Within GW (G0W0 from PBE), HfZrS4 (space group P2/m) (-2% biaxial strain in the (100) plane) is found to have a calculated direct gap Eg,dir of 1.654 eV. InB7N8 (space group Amm2) (at 4 GPa) was studied in rSCAN, where its calculated direct gap Eg,dir equals 0.963 eV.